{"compound": "a-Al2O3 (7.2 OH/nm²)", "system": "bis(ethylbenzene)molybdenum adsorbed on a full inhibitor layer of bis(dimethylamino)dimethylsilane (bound by SiMe2(NMe2)2 + H* → SiC4H12N* + C2H7N; 1.8 per nm²), less one molecule per cell,, A = 1.11 nm² per cell", "method": "r2SCAN+rVV10", "remark": "crowded by its periodic images; one patch of a glass that a learned potential made; the slab has a lower form", "minimum interatomic distance between Mo of the adsorbed molecule and H of the substrate surface [Å]": 2.76, "height of the precursor's Mo relative to the undisturbed layer's topmost non-H atom [Å]": 0.1, "Bader charge of the adsorbate [e]": 0.05}
{"compound": "amorphous Si3N4 surface with 4.3 NH2 nm⁻² and 4.3 NH nm⁻²", "system": "bis(cyclopentadienyl)dihydridomolybdenum adsorbed, A = 1.16 nm² per cell", "method": "r2SCAN+rVV10", "remark": "one patch of a glass that a learned potential made; the slab has a lower form", "minimum interatomic distance between Mo of the adsorbed molecule and H of the substrate surface [Å]": 2.92, "Bader charge of the adsorbate [e]": 0.03}